Simulation summary

With LDA, we obtain for VPd5 (Cmmm, No. 65) a density of states within about 0.2 eV of the Fermi level of 1.024 states/eV per atom, a spin polarisation near the Fermi level of 35.86 % and a largest spin moment on one atom of 0.755 μB.
With GGA-PBEsol, we obtain for Nb2VMn3 (P63/mmc) (spins parallel) a volume of 13.2 Å³/atom.
Calculations on In2Ge2S7 (Fd-3m, No. 227) (P = 6 GPa) with SOGGA yield a volume of 18.8 Å³/atom.
Calculations on Pb2SnHf3O9 (P4/mmm) with r2SCAN+rVV10 yield a hole mass (harmonic mean over directions) of 0.498 m_e.
With PET-OMat-S (machine-learned potential), we obtain for V5Ge (Cmmm, No. 65) (ε_biax = -0.75% in the (100) plane) a volume of 13.5 Å³/atom.
With MS-PBEl, we obtain for vanadium hemicarbide (V2C) (I4/mcm, No. 140) (remark: doubtful: it includes the strain energy of another functional's geometry) a formation energy of -0.38 eV/atom. Experiment gives V2C (phase not stated) a formation enthalpy of -147.28 kJ/mol, or -0.50881 eV/atom (298 K).
With HSE, we obtain for BaPb6 (Cmcm, No. 63) a volume of 37.1 Å³/atom.
With HSE, we obtain for Mn5Ir4 (I4/mmm, No. 139) (P = 3 GPa) (remark: not the ground state; doubtful: the cell isn't fully relaxed) a magnetic moment of 2.17 μB/atom.
With r²SCAN, we obtain for ZnHgV2O7 (C2, No. 5) (ordering with C2 symmetry, 33% of pairs unlike) a hole mass (harmonic mean over directions) of 2.293 m_e, a median energy of the optical transitions of 5.849 eV and an energy relative to the C2 order with 100% unlike pairs of 30.29 meV/atom.
Calculations on MgZnSe2 (P3m1) (+1.5% uniaxial strain along [0001]) with r²SCAN yield a mean transverse strain of -0.387 %.
With LDA, we obtain for Ag2WBr6 (R-3, No. 148) a volume of 25.0 Å³/atom.
Calculations on NaYCl2Br2 (R3m) with r²SCAN yield a density of 3.404 g/cm³, a mean distance to the nearest neighbour of 2.836 Å, a lattice constant a of 4.986 Å, a lattice constant c of 23.29 Å and a mean distance from the Na site to its 8 nearest neighbours of 3.137 Å.